Q: What does HSE06 give for interstitial N in bixbyite In2O3 [Ia-3] (charge +3)?
A: The distance from N to O (the 2 nearest O among the neighbors of N and of its starting site) is 1.26 Å and the distance from N to O (the 3rd to 4th nearest O among the neighbors of N and of its starting site) is 2.55 Å.